{"formula": "B2 NiGa", "sg": "Pm-3m", "case": "on the lattice of NiAl", "xc": "r2SCAN meta-GGA", "remark": "doubtful", "C11 [GPa]": 218.7, "C44 [GPa]": 98.49, "νH": 0.371}
{"formula": "Cd1 Mg1 O2", "sg": "P3m1, trigonal", "case": "fixed MgZnO2 cell", "xc": "r2SCAN meta-GGA", "C11 [GPa]": 207.0, "C12 [GPa]": 204.8, "C13 [GPa]": 218.9, "C33 [GPa]": 233.9, "C44 [GPa]": -17.94}
{"formula": "B2 Ba2 Hg1 O6", "sg": "R-3m, rhombohedral", "xc": "MACE-MPA-0 (machine-learned potential)", "C11 [GPa]": 113.6, "C12 [GPa]": 135.2, "C13 [GPa]": 47.77, "C33 [GPa]": 74.97, "C44 [GPa]": -4.36}
{"formula": "As2 P1 Y1 Zn3", "sg": "P-6m2, hexagonal", "xc": "DFT-LDA", "remark": "doubtful: the cell is unstable against strain in DFT", "C11 [GPa]": 82.54, "C12 [GPa]": 64.45, "C13 [GPa]": 14.02, "C33 [GPa]": 182.1, "C44 [GPa]": -15.87}
{"formula": "H3 In1 Mn1", "sg": "R3m, rhombohedral", "xc": "DFT (PBEsol)", "remark": "doubtful: the cell is unstable against strain in DFT", "C11 [GPa]": 169.3, "C12 [GPa]": 91.30, "C13 [GPa]": 87.35, "C33 [GPa]": 144.6, "C44 [GPa]": 3.45}
{"formula": "tetrairon mononitride", "sg": "Pm-3m, cubic", "xc": "r2SCAN meta-GGA", "remark": "doubtful", "C11 [GPa]": 299.5, "C12 [GPa]": 155.6, "C44 [GPa]": -0.01}
{"formula": "Cl1 Mg2 Sb1", "sg": "P3m1, trigonal", "xc": "PET-OMat-S (machine-learned potential)", "C11 [GPa]": 6.18, "C12 [GPa]": 80.30, "C13 [GPa]": 16.83, "C33 [GPa]": 58.52, "C44 [GPa]": -21.59}
{"formula": "Ge1 P2 Pb1", "sg": "P3m1, trigonal", "xc": "PET-OMat-S+D3(BJ) (machine-learned potential)", "remark": "doubtful: the cell is unstable against strain in DFT", "C11 [GPa]": 82.48, "C12 [GPa]": 21.06, "C13 [GPa]": 4.51, "C33 [GPa]": 36.28, "C44 [GPa]": -10.28}
{"formula": "copper metastannate", "sg": "R32, rhombohedral", "xc": "DFT (PBEsol)", "remark": "doubtful: the cell is unstable against strain in DFT", "C11 [GPa]": 232.1, "C12 [GPa]": 183.4, "C13 [GPa]": 123.4, "C33 [GPa]": 238.5, "C44 [GPa]": 3.38}
{"formula": "Ge5 Hf1 N8", "sg": "I-4, tetragonal", "xc": "PET-OMat-S (machine-learned potential)", "C11 [GPa]": 179.0, "C12 [GPa]": 194.6, "C13 [GPa]": 133.7, "C33 [GPa]": 198.8, "C44 [GPa]": 94.15}
{"formula": "TiO2", "sg": "Fm-3m", "case": "on the lattice of HfO2", "xc": "SevenNet-l3i5 (machine-learned potential)", "C11 [GPa]": 455.7, "C12 [GPa]": 8.74, "C44 [GPa]": -11.61}
{"formula": "Na3 Sb1 Te4", "sg": "Pm-3m, cubic", "case": "fixed Ag3SbTe4 cell", "xc": "PET-OMat-S (machine-learned potential)", "C11 [GPa]": 129.7, "C12 [GPa]": 12.64, "C44 [GPa]": -14.62}